| Compound | Symmetry | Case | Method | Remark | Result |
|---|---|---|---|---|---|
| (1 0 0) Al6Au2Pd surface | Immm | d_slab = 8.5 Å | DFT-PBEsol | - | surface energy γ 1.40 J m⁻² |
| (1 0 0) Mo5Ta3 surface | I4/mmm | d_slab = 11.2 Å | vdW-DF2 | doubtful | D(E) averaged from about 0.2 eV below to about 0.2 eV above EF 0.774 states/eV per atom |
| AsP3 | R3 | - | DFT-HSE06 | - | theoretical widest gap in the density of states around EF 1.802 eV; theoretical electronic gap between occupied and empty levels 1.802 eV |
| (11-20) KFrCl2 surface | R-3m | d_slab = 9.3 Å | DFT-PBEsol | - | electron affinity (EA) 1.52 eV |